First-principles data

Q: What does RPBE//r2SCAN+rVV10 give for the etch step (*O)3Si(OH) + HF(g) + HF(g) → (*O)3SiF + HF(g) + H2O(g) (HF replacing OH, with a second HF as the proton's relay) on amorphous SiO2 surface bearing 1.4 free OH groups per square nanometer (at the silicon atom originally bound to oxygen at 1.62, 1.64, 1.64 and 1.66 Å, with the 1.62 Å bond being cleaved, 1.45 nm² slab model) (remark: not checked against measurements; one patch of a glass that a learned potential made; one site of one small amorphous model; the surface is metastable, as it has a lower form)?
A: The combined adsorption energy E_ads of both molecules in the pre-reaction complex (negative if favourable) is -0.40 eV.

Task: estimate the HSE06-D3(BJ)//r2SCAN+rVV10 with a CCSD(T) cluster correction result for the etch step (*O)2(*SiH)SiF + HF(g) + H2O(g) → (*O)(*SiH)SiF2 + *OH + H2O(g) (HF breaking the Si-O back bond, with H2O as the proton's relay; O inserted in two of its back bonds) on Si(100)-(2×1), with one H on each dimer atom (1.18 nm² cell) (remark: not checked against measurements).
Answer: combined adsorption energy E_ads of both molecules in the pre-reaction complex (negative if favourable) -0.71 eV, ΔE (separated reactants → separated products) -0.41 eV, energy of the adsorbed products relative to the separated reactants -0.69 eV and desorption energy E_des of the volatile product 0.28 eV